am-InGaZnO4, Zn atom (bonded to 4 O; 2.67 Å from the defect) at an O vacancy (charge +2; the missing O was bonded to 2 In and 1 Zn; nearest metals Zn at 2.0 Å, In at 2.1 Å, In at 2.3 Å, Zn at 2.7 Å and Zn at 3.1 Å) / HSE06 on r2SCAN geometries (remark: such values missed their lab check; a learned potential made the glass) / ⁶⁷Zn quadrupole coupling C_Q (eQV_zz/h) 21.6 MHz
Au_4 cluster adsorbed on the α-cristobalite SiO2(101) surface at a coverage of 4.9 single silanols/nm², lowest-energy geometry found, no chemical reaction with the support / r2SCAN+rVV10 (remark: this method missed its lab check; may include a change of the surface itself) / energy gain per atom on clustering of isolated adatoms (positive if clustering is favorable) 1.62 eV / single-atom removal energy, referenced to an isolated adatom on the surface 2.61 eV / formation energy per atom with respect to bulk metal 1.66 eV / average energy per atom needed to remove all atoms of the cluster from the surface to vacuum as free atoms 2.16 eV / E_2 + E_2 − EN (adsorbed clusters, N the total number of atoms) 0.97 eV
Si(NH2)3(N(SiH3)2) → Si(NH2)3(OC(O)(CH3)) step in water (CH3COOH consumed, SiH3(NHSiH3) produced), purely implicit solvation in pure water, undissociated molecules at 1 M / PBE0-D3(BJ)/SMD//B3LYP-D4 (remark: checked against only a few measurements) / G(products) − G(reactants) at 25 °C -22.2 kJ/mol
bare Si(100), with buckled dimers (p(2×2)), surface Si atom (bonded to 3 Si, and to Ga of the adsorbate; 0.1 Å below the adsorbate-free surface's top heavy atom) beside reacted GaCl3 (split into Ga (on Si) and 3 × Cl (on Si)), coverage 0.85 per nm² / PBEsol ΔSCF on r2SCAN+rVV10 geometries (remark: its lab check passed, but had no case like this; other products may be lower) / Si 2p3/2 core ionization energy (relative to the vacuum level of the surface with no adsorbate, calibrated using one experimental peak) 103.96 eV / EB(Si 2p3/2) − EB(substrate Si 2p3/2) -0.38 eV
the Σ9 (114)[1-10] symmetric tilt grain boundary in fluorite NiSi2 / PBEsol + Landauer transport (remark: the same calculation in r2SCAN missed its lab check on pure metals' clean boundaries; a lower structure may exist) / RA 3.74 fΩ m² / electron reflection coefficient R (mean) 68.0 % / Landauer–Büttiker conductance per unit area 0.1820 ×10¹⁵ S/m²
wurtzite AlN in P63mc, As on Al's site, charge +2, no free-carrier scattering, 1e20 defects/cm³ / r2SCAN + T-matrix and Boltzmann transport (remark: this method missed its lab check on dopants that give free carriers; the defect's scattering is probably a little low) / average rate of phonon scattering by defects at 2 THz 0.46 ns⁻¹ / average rate of phonon scattering by defects at 3 THz 2.8 ns⁻¹ / average rate of phonon scattering by defects at 4 THz 11 ns⁻¹ / average rate of phonon scattering by defects at 6 THz 99 ns⁻¹ / average rate of phonon scattering by defects at 8 THz 83 ns⁻¹ / average rate of phonon scattering by defects at 12 THz 81 ns⁻¹
N at the Σ5 symmetric tilt grain boundary with [001] tilt axis and (210) GB plane in bcc W, one segregated atom for every 0.90 nm² of boundary / RPBE (remark: only its sign in r2SCAN was checked against measurements) / change in ideal work of separation per segregant atom, Rice-Wang thermodynamic model, segregant at its most favourable site on either fracture surface (negative if embrittling) -1.25 eV
tetragonal SrNi2P2 in I4/mmm, tetragonal, relaxed using the r2SCAN functional / r2SCAN + SOC + Boltzmann transport with a constant mean free path (remark: the same calculation in r2SCAN missed its lab check; a component's sign depends on the scattering that is assumed; so anisotropic that a polycrystal's value can lie far from the mean) / ordinary low-field Hall coefficient RH for B ∥ a at 295 K (negative for electrons) -0.112 ×10⁻¹⁰ m³/C / ordinary weak-field Hall coefficient at 295 K with the field along the c axis (negative for electron-like carriers) 0.333 ×10⁻¹⁰ m³/C / direction-averaged ordinary low-field Hall coefficient RH at 295 K (negative for electrons) 0.036 ×10⁻¹⁰ m³/C
polar o-Hf0.5Zr0.5O2 with 6.25% of the cations replaced by Lu and 1.56% of the O sites left vacant as compensation, biaxially strained (+2%) (001) film, one Hf15Zr15Lu2O63 special quasi-random supercell, monodomain state, direction 1 the long axis and direction 3 the polar axis, with P measured from fluorite / r2SCAN (remark: not checked against measurements) / elastic tensor component C11 224 GPa / elastic tensor component C22 356 GPa / elastic tensor component C33 351 GPa / elastic tensor component C23 107 GPa / elastic tensor component C13 65 GPa / elastic tensor component C12 67 GPa
amorphous HfO2 with 6.7 OH per 100 Å² of surface, bis(ethylcyclopentadienyl)ruthenium adsorbed on a full inhibitor layer of (dimethylamino)trimethylsilane (bound by SiMe3(NMe2) + H* → SiC3H9* + C2H7N; 2.5 per nm²), 1.19 nm² supercell / transition-state theory on HSE06-D3(BJ)//r2SCAN+rVV10 (remark: not checked against measurements; one patch of a glass that a learned potential made; with estimated vibrations) / Arrhenius activation energy for molecular desorption (250 °C) 0.90 eV / log10 k_des (k_des in s⁻¹) for desorption of the intact molecule at 150 °C 7.5 / log10 k_des (k_des in s⁻¹) for desorption of the intact molecule at 250 °C 9.6 / log10 k_des (k_des in s⁻¹) for desorption of the intact molecule at 350 °C 11.0
Ta2AlC MAX phase / r2SCAN (remark: not checked against measurements) / ballistic-limit conductance per cross-sectional area, current crossing the (0001) plane 0.240 ×10¹⁵ S/m² / ballistic-limit conductance per cross-sectional area, current crossing the (10-10) plane 0.639 ×10¹⁵ S/m² / ballistic-limit conductance per cross-sectional area, current crossing the (11-20) plane 0.656 ×10¹⁵ S/m² / ballistic-limit conductance per cross-sectional area, current crossing the (10-11) plane 0.631 ×10¹⁵ S/m² / ballistic conductance per area, mean over all planes 0.543 ×10¹⁵ S/m²
bare Al(111) slab, Cl atom (bonded to Zr; one of 2 alike) of intact adsorbed ZrCl4, areal coverage of 0.91 per square nanometer / r2SCAN ΔSCF on r2SCAN+rVV10 geometries (remark: its lab check passed, but had no case like this) / Cl 2p3/2 core-level binding energy relative to EF (calibrated against one experimental peak) 198.27 eV